cubic RuFeAl2 (Fm-3m, no. 225) by MS-PBEl → density of states within about 0.2 eV of the Fermi energy 0.995 states/eV per atom, ⟨v_F⟩ 3.489 10⁵ m/s, spin polarisation in the vicinity of the Fermi level -73.93 %, largest single-site spin moment (m_max) 1.130 μB
orthorhombic La3Ir (Pnma, no. 62), (1 0 0) facet, 3.7 Å thick film by GGA-PBEsol → density of states within about 0.2 eV of the Fermi energy 1.603 states/eV per atom
hexagonal ZrNiSi (P63mc, no. 186), (11-20) facet, 8.0 Å thick film by HSE12s → density of states within about 0.2 eV of the Fermi energy 0.354 states/eV per atom
Cu8In (I4/mmm) by LDA → density of states within about 0.2 eV of the Fermi energy 0.307 states/eV per atom